DFT results

* amorphous InGaZnO4, Ga atom (bonded to 4 O; 3.93 Å from the defect) at interstitial H (charge -1; as H on metal; nearest metals Zn at 1.7 Å, Zn at 1.7 Å, Ga at 2.8 Å, Zn at 3.4 Å and Ga at 3.5 Å): r2SCAN meta-GGA (remark: such values missed their lab check; a learned potential made the glass; usually not the lowest form at this charge; includes a lasting rearrangement of the glass) ⁷¹Ga quadrupolar coupling constant C_Q -14.3 MHz, quadrupolar asymmetry 0.67
* amorphous Ga2O3, Ga atom (bonded to 5 O; to 6 O without the defect; 2.08 Å from the defect) at an O vacancy (charge +2; the missing O was bonded to 4 Ga; nearest metals Ga at 1.9 Å, Ga at 2.1 Å, Ga at 2.4 Å, Ga at 2.6 Å and Ga at 3.1 Å): LAK on r²SCAN geometries (remark: such values missed their lab check; a learned potential made the glass) ⁷¹Ga quadrupolar coupling constant C_Q -17.3 MHz